Calculated properties

SiH3N(CH3)2 adsorbed on Ni/Si-terminated NiSi(111) precovered with 2.6 PF3 per nm², 1.16 nm² cell by rev-vdW-DF2 (remark: the layer rearranges into a higher form than its reference, and a lower one may exist; an adsorbed state may be short-lived) -> shortest interfacial N–Si bond, adsorbate N to surface Si 1.95 Å, shortest interfacial Si–Ni bond, adsorbate Si to surface Ni 2.28 Å, minimum Si(ads)-Si(surf) bond distance 2.80 Å, shortest interfacial H–Ni bond, adsorbate H to surface Ni 1.54 Å, C-N bond length of the adsorbed species 1.49 Å, N-Si bond length of the adsorbed species 1.88 Å